At the PBEsol ΔSCF on r2SCAN+rVV10 geometries level, a surface Al atom (bonded to 3 N, and to C of the adsorbate; level with the adsorbate-free surface's top heavy atom) beside reacted AlEt3 (split into C4H10Al (on Al and N) and C2H5 (on Al)) on bare, unpassivated (10-10) AlN (at a coverage of 1.08/nm²) (remark: its lab check passed, but had no case like this; other products may be lower) shows a core-level Al 2p3/2 binding-energy shift (relative to the substrate's own line) of 0.83 eV.
At the r2SCAN ΔSCF on r2SCAN+rVV10 geometries level, a surface Al atom (bonded to 5 O; 2.4 Å below the adsorbate-free surface's top heavy atom) beside intact adsorbed ZnEt2 on pristine surface of amorphous Al2O3 (at a coverage of 0.90/nm²) (remark: its lab check passed, but had no case like this; one small patch, and a learned potential made the glass; at best metastable, as a reacted form is lower; a bond of the surface opens) shows a core-level Al 2p3/2 binding-energy shift (relative to the substrate's own line) of 0.50 eV, an initial-state part of the Al 2p3/2 shift (relative to the substrate's own line) of 0.47 eV and a final-state (screening) part of the Al 2p3/2 shift (relative to the substrate's own line) of 0.03 eV.